Formula & System & Method & Remark & Reverse activation barrier from the separately adsorbed products [eV] \\
\hline
Mo(N(CH3)2)4* → Mo(CH3NCH2)(N(CH3)2)3* + H* on Si-precovered Mo(110) (14.3 Si/nm²) & in-plane cell area 1.75 nm² & r²SCAN+rVV10//rev-vdW-DF2 & the same calculation in rev-vdW-DF2 missed its lab check on clean surfaces' barriers; an adsorbed state may be short-lived; the surface itself rearranges & 2.50 \\